First-principles data

Formula; Space group; Functional; Maximum long-time d-shell magnetic moment in the paramagnetic phase [μB]; Largest instantaneous d-shell moment m_inst [μB]
ZrMnPt₂; I4/mmm, tetragonal; PBEsol+DMFT; 3.633; 3.766